Simulation summary

formula & space group & system & observed & method & remark & result \\
\hline
Zr4BN3 & Pm-3m & - & - & isotropic Eliashberg theory in r2SCAN & - & superconducting transition temperature from isotropic Eliashberg theory 5.3 K \\
Sb$_2$OS$_2$ & Pnma & carriers: electrons & - & HSE06 & - & HSE06 minimum same-k energy spacing from the lowest conduction band to the next near the conduction band minimum (up to 5 eV) 0.22 eV; limited electron m*$_{DOS}$ (HSE06) 0.68 mₑ \\
RbTlGa2Te3 & C2/m & (021) surface & - & r2SCAN+rVV10 & - & surface energy 0.3 J/m² \\
Ca$_2$Mg$_2$AlON$_3$ & P3m1 & - & - & HSE06 & - & E$_{form}$ -1.3 eV per atom \\
ErGaO$_3$ & Pnma & - & - & HSE06 & 4f levels left out & theoretical VBM–CBM gap 5.8 eV \\
Zn$_4$Sn$_2$SeS$_3$Cl$_8$ & Pm & - & - & r2SCAN+rVV10 & - & net magnetization 0.0 Bohr magnetons per atom \\
Tl3MoF6 & C2/m & - & - & r2SCAN & the magnetic order is undecided & net magnetization 0.3 Bohr magnetons per atom \\
ZnSb2 & P21/c & (210) surface & - & r2SCAN+rVV10 & - & surface energy 0.5 J/m² \\
GdAlNb$_2$O$_6$ & Ima2 & - & - & r2SCAN & - & net magnetization 0.0 Bohr magnetons per atom \\
Ta$_5$W$_4$B$_2$ & Cmmm & (1 3 1) facet & - & r2SCAN & - & vacuum work function 4.4 eV \\
NbAu$_4$ & I4/m & - & - & r2SCAN & - & shear modulus G 40 GPa; Young's modulus 110 GPa \\
YAlSeS$_2$ & Pnma & - & - & r2SCAN+rVV10 & - & shear modulus G 34 GPa; Young's modulus 89 GPa \\
CaDyTe2 & P4/mmm & - & - & r2SCAN & - & principal plasma energy ratio ħω_p,mid/ħω_p,max 1; solar absorptivity of a planar surface 61 %; visible light transmission (VLT) at 10 nm film thickness 89 %; plasmonic quality factor −ε$_1$/ε$_2$ at 633 nm 0.00; R(633 nm) 7 %; reflectivity difference ΔR between polarisations at λ = 633 nm 0 points \\
Ru$_3$IrSb$_9$Te$_3$ & R3 & temperature: 300, grain: 50 & - & r2SCAN & - & phonon thermal conductivity κ$_{ph}$ in the direction where it is highest, from the Boltzmann equation with r2SCAN at 300 K 12.66 W/(m K); average lattice thermal conductivity κ$_L$ at 300 K without isotope scattering (Boltzmann transport equation, r2SCAN) 12.52 W/(m K); τ$_{4ph}$⁻¹/τ$_{tot}$⁻¹ for heat-carrying modes (r2SCAN-BTE, T = 300 K) 3.2 %; phonon MFP at 50% of cumulative κ$_L$ at 300 K from the Boltzmann transport equation with r2SCAN 187.9 nm; lattice thermal conductivity along the a axis at 300 K from the Boltzmann transport equation with r2SCAN 12.04 W/(m K); component of the lattice thermal conductivity tensor along b at 300 K (DFT-r2SCAN, BTE) 12.04 W/(m K) \\
MgB2N2 & R-3m & (10-14) surface & - & r2SCAN & - & surface energy 0.5 J/m² \\
IrGeP & Pmn21 & - & - & HSE06 & - & theoretical VBM–CBM gap 0.5 eV \\
TiOF$_2$ & P4bm & - & TiOF2 (cubic, Pm-3m): density 3.09 g/cm³ (X-ray diffraction) & r2SCANh & - & theoretical direct band gap 4.58 eV; density ρ 3.05 g cm⁻³ \\
Ag$_3$Ge$_2$Si$_3$P$_6$ & I$\bar{4}$3m & - & - & r2SCAN+rVV10 & - & average volume per atom 19 A^3/atom \\
Fe$_2$WO$_6$ & P4$_2$/mnm & - & - & HSE06, on the structure from r2SCAN+U & - & optical dielectric constant 6.05 \\
In$_3$AsSe$_3$ & Cm & (0 1 0) facet & - & r2SCAN+rVV10 & - & surface energy 0.6 J/m² \\
VMnCoGa & F$\bar{4}$3m & j: 1.1, double counting: fixed, bands: r2scan, kelvin: 600 & - & r2SCAN+DMFT at 600 K with J = 1.1 eV and a fixed double counting & with mostly assumed scattering & S²σ (paramagnetic, DMFT, T = 600 K) 0.4 μW/(cm K²); electronic contribution to the thermal conductivity of the paramagnetic phase at 600 K (DMFT) 6.4 W/(m K) \\
Ba$_3$SiO & Pnma & temperature: 600, bands: hse06, carriers: electrons, doping: 19 & - & strained cells' levels (r2SCAN, without spin-orbit coupling) & - & electron deformation potential 2.4 eV \\
Ge$_3$Si$_2$As & R$\bar{3}$m & temperature: 300 & - & Boltzmann equation in r2SCAN+D4 & - & lattice thermal conductivity (κ$_{xx}$ + κ$_{yy}$ + κ$_{zz}$)/3 at 300 K (r2SCAN, BTE) 38.11 W/(m K); r2SCAN+vdW average phonon linewidth-to-frequency ratio at 300 K 0.3 %; fractional contribution of intermode tunnelling to κ$_{ph}$ at T = 300 K from the phonon Boltzmann equation in r2SCAN 1.01 % \\
Pt$_4$AgIn$_5$ & P3m1 & - & - & r2SCAN & - & E$_{form}$ -0.5 eV per atom \\
Cu$_2$Si$_2$As$_3$P & Pmn2$_1$ & wavelength: 633, thickness: 10 & - & r2SCAN & - & lowest plasma energy ħω_p over all polarisations 2.76 eV; principal plasma energy ratio ħω_p,mid/ħω_p,max 0.68; R(633 nm) 29 %; plasmonic quality factor −ε$_1$/ε$_2$ at 633 nm 0.00; lightness L* 62; a* 0.00 \\
Ba$_4$SrSn$_5$O$_{15}$ & P4/mmm & - & - & r2SCAN+rVV10 & - & theoretical E$_P$ at the smallest direct gap 5.95 eV \\
RhBO$_3$ & R$\bar{3}$c & - & - & r2SCAN & - & density ρ 5.96 g cm⁻³; ΔE vs. competing phases -39 meV per atom; cohesive energy of the solid 5.79 eV per atom \\
Ti$_3$MoN$_4$ & Pm$\bar{3}$m & - & - & r2SCAN & - & absorption length at 30.4 nm (TDDFT) 9.9 nm; absorption length at 58.4 nm (TDDFT) 5.0 nm; 30.4 nm reflectivity calculated with time-dependent DFT 1.56 %; 58.4 nm reflectivity calculated with time-dependent DFT 23.2 % \\
Hg$_4$Se$_3$S & Pmn2$_1$ & (2 3 0) facet & - & r2SCAN+rVV10 & perhaps lowered by a distortion & surface energy 0.2 J/m² \\
MgZn$_2$O$_3$ & P6$_3$mc & (10$\bar{1}$0) facet & - & r2SCAN & - & E$_{vac}$ − E$_{VBM}$ 5.5 eV \\
Ru$_2$Si & Pnma & spin-orbit: if heavy & - & phonons alone in r2SCAN, at 300 K & - & phonon contribution to the electrical resistivity at 300 K 39.04 uOhm cm; r2SCAN electron mean free path at 300 K, including any spin-orbit correction 3.6 nm \\
rutile-type ZrO2 & P42/mnm & - & ZrO2 (phase not stated): formation enthalpy -1100.8 kJ/mol (298 K) & HSE06 & - & E$_{form}$ -3.5 eV per atom \\